First-principles data

compound, symmetry, case, method, remark, result
FeS, -, sheet, WC, -, "near-Fermi-level density of states (DOS, window half-width ≈ 0.4 eV) 0.577 states/eV per atom"
trigonal Au₃Mg₂Zn, "P3̄m1, No. 164", -, PBEsol, -, volume per atom 16.5 Å³/atom
triclinic Cd₅Hg₂ZnSe₈, "P1, No. 1", -, HSE06, -, computed max. energy gap near E_F 1.093 eV; computed highest occupied to lowest unoccupied eigenvalue gap 1.093 eV
FeSi-type osmium monosilicide, "P2₁3, No. 198", "substitutional Co impurity at the Os site, 25% Co doping", PBEsol, -, total magnetic moment per cell 0.996 Bohr magnetons; largest single-site spin moment (m_max) 0.630 Bohr magnetons
TaNb3Mo2, P-3m1, -, rSCAN, doubtful: it includes the strain energy of another functional's geometry, E_f -0.07 eV/atom
orthorhombic HfTiSi₄, "F222, No. 22", "(110) surface, 8.5 Å thick film", RPBE, -, "near-Fermi-level density of states (DOS, window half-width ≈ 0.2 eV) 0.600 states/eV per atom"
ZrMoN2, P-6m2, "neutral Mo-on-Zr antisite, 36-atom cell", PBE, -, "near-Fermi-level density of states (DOS, window half-width ≈ 0.4 eV) 0.342 states/eV per atom"
VPBr, P3m1, "sheet, 3 layers", optB88-vdW, -, "near-Fermi-level density of states (DOS, window half-width ≈ 0.2 eV) 0.782 states/eV per atom; spin polarization near the Fermi level 99.32 %; largest single-site spin moment (m_max) 0.989 Bohr magnetons"
orthorhombic CoNiB₂, "Amm2, No. 38", "(010) surface, 5.8 Å thick film", PBEsol, -, WF 5.02 eV
W3S4Se2, Cm, -, PBE, -, electron band mass 0.52 m_0
In2Ga4PSb5, Pm, "neutral Sb-on-In antisite (next to 1 P and 3 Sb), 24-atom cell, from the pure elements", PET-OMat-S (machine-learned potential), -, ΔE_f 1.15 eV
monoclinic LiSbSeS, "Pm, No. 6", -, HSE06, -, computed band-gap energy 0.31 eV